First-principles data

Calculations on PdSiS (Pca21, orthorhombic) with M06-HF yield a theoretical band gap of 5.04 eV.
When ZnSiAs2 (I-42d) is measured, the band gap is 1.7 eV (chalcopyrite, 300 K, direct). Calculations on chalcopyrite zinc silicon arsenide with HSE06 yield a theoretical band gap of 1.82 eV.